formula, symmetry, system, method, result
hexagonal ZrNbN₂, "P6̄m2, no. 187", -1.5% (0001) biaxial strain, DFT-PBE, volume 11.1 Å³ per atom
monoclinic GeSi₂N₄, "P2₁/m, no. 11", +0.8% [001] uniaxial strain, GFN1-xTB (tight binding), electron effective mass 0.97 electron masses